| formula | symmetry | functional | theoretical band gap [eV] |
|---|---|---|---|
| BaAg2HfSe4 | I222 | DD-r2SCANH+SOC | 1.6 |
| RbIrTe2 | P-3m1 | WC+SOC | 0.6 |